| compound | symmetry | case | functional | remark | binding energy (positive for attraction) [eV] |
|---|---|---|---|---|---|
| molybdenum | Im3̄m | Cu_Mo-B_i pair, cell with 108 lattice sites, defect–defect distance 3.51 Å, 2 bridging host atoms, B 6-fold coordinated to Mo | PBEsol on rescaled r²SCAN geometries | not checked against measurements; the interaction reaches far, so further shells and periodic images may matter | 0.119 |